crystal, theory, remark, result
"single silver adatom at an A-type step, with its square microfacet, on Re(0001)", transition-state theory on r2SCAN+rVV10, this method missed its lab check on barriers, rate constant k(25 °C) per path for descent of the step by hopping 1.7e+07 s⁻¹; rate constant k(100 °C) per path for descent of the step by hopping 1.6e+08 s⁻¹; rate constant k(250 °C) per path for descent of the step by hopping 2.1e+09 s⁻¹; rate constant k(400 °C) per path for descent of the step by hopping 8.7e+09 s⁻¹
"single gold adatom at an A-type step, with its square microfacet, on Ir(111)", transition-state theory on RPBE with r2SCAN+rVV10's prefactor, "the same calculation in r2SCAN+rVV10 missed its lab check on barriers; only a scale, as the barrier is under 3 kT", rate constant k(25 °C) per path for descent of the step by hopping 3.8e+11 s⁻¹; rate constant k(100 °C) per path for descent of the step by hopping 4.6e+11 s⁻¹; rate constant k(250 °C) per path for descent of the step by hopping 5.7e+11 s⁻¹; rate constant k(400 °C) per path for descent of the step by hopping 6.4e+11 s⁻¹
isolated Ni adatom at the B-type step (triangular microfacet) on Mg(0001), transition-state theory on RPBE with r2SCAN+rVV10's prefactor, "the same calculation in r2SCAN+rVV10 missed its lab check on barriers; the adatom is metastable, as it's lower once it enters or rearranges the surface", rate constant k(25 °C) per path for descent of the step by hopping 68 s⁻¹; rate constant k(100 °C) per path for descent of the step by hopping 9600 s⁻¹; rate constant k(250 °C) per path for descent of the step by hopping 2.8e+06 s⁻¹; rate constant k(400 °C) per path for descent of the step by hopping 6.3e+07 s⁻¹
isolated Au adatom at the B-type step (triangular microfacet) on Zn(0001), transition-state theory on PBEsol with r2SCAN+rVV10's prefactor, "the same calculation in r2SCAN+rVV10 missed its lab check on barriers; the adatom is metastable, as it's lower once it enters or rearranges the surface; only a scale, as the barrier is under 3 kT", rate constant k(100 °C) per path for descent of the step by hopping 8e+10 s⁻¹; rate constant k(250 °C) per path for descent of the step by hopping 1.8e+11 s⁻¹; rate constant k(400 °C) per path for descent of the step by hopping 2.8e+11 s⁻¹
isolated In adatom at the B-type step (triangular microfacet) on Au(111), transition-state theory on RPBE with r2SCAN+rVV10's prefactor, the same calculation in r2SCAN+rVV10 missed its lab check on barriers, rate constant k(25 °C) per path for descent of the step by hopping 5e+09 s⁻¹; rate constant k(100 °C) per path for descent of the step by hopping 1.4e+10 s⁻¹
isolated Cu adatom at the B-type step (triangular microfacet) on Ti(0001), transition-state theory on PBEsol, the same calculation in r2SCAN+rVV10 missed its lab check on barriers, rate constant k(25 °C) per path for descent of the step by hopping 0.0024 s⁻¹; rate constant k(100 °C) per path for descent of the step by hopping 2.4 s⁻¹; rate constant k(250 °C) per path for descent of the step by hopping 6300 s⁻¹; rate constant k(400 °C) per path for descent of the step by hopping 500000 s⁻¹
single Nb adatom at a close-packed step on vicinal W(110), transition-state theory on PBEsol with r2SCAN+rVV10's prefactor, the same calculation in r2SCAN+rVV10 missed its lab check on barriers, rate constant k(25 °C) per path for descent of the step by hopping 4.9e-21 s⁻¹; rate constant k(100 °C) per path for descent of the step by hopping 1.9e-14 s⁻¹; rate constant k(250 °C) per path for descent of the step by hopping 6.1e-07 s⁻¹; rate constant k(400 °C) per path for descent of the step by hopping 0.0089 s⁻¹
"single iridium adatom at an A-type step, with its square microfacet, on Hf(0001)", transition-state theory on RPBE with PBEsol's prefactor, "the same calculation in r2SCAN+rVV10 missed its lab check on barriers; the slab's magnetism may be an artefact; the prefactor is assumed, and may be tenfold off", rate constant k(25 °C) per path for descent of the step by hopping 0.0053 s⁻¹; rate constant k(100 °C) per path for descent of the step by hopping 4.8 s⁻¹; rate constant k(250 °C) per path for descent of the step by hopping 11000 s⁻¹; rate constant k(400 °C) per path for descent of the step by hopping 840000 s⁻¹